Calculated properties

TaAl2 (space group I4/mmm) was studied in CHGNet 0.3.0 (machine-learned potential), where its atomic volume equals 16.7 Å^3/atom.
Within GGA-PBEsol, AlB2-type VB2 (space group P6/mmm) is found to have an electronic DOS in a window of about ±0.2 eV centered on the Fermi energy of 0.395 states/eV per atom, an average v<sub>F</sub> of 4.998 10⁵ m/s, a modulus of rigidity (Hill average) of 256.1 GPa, a Young's modulus (Voigt–Reuss–Hill average) of 597.9 GPa, an elastic stiffness coefficient c<sub>11</sub> of 710.9 GPa and an elastic stiffness coefficient c<sub>12</sub> of 126.8 GPa. Experimentally, it has a Young's modulus of 510 GPa.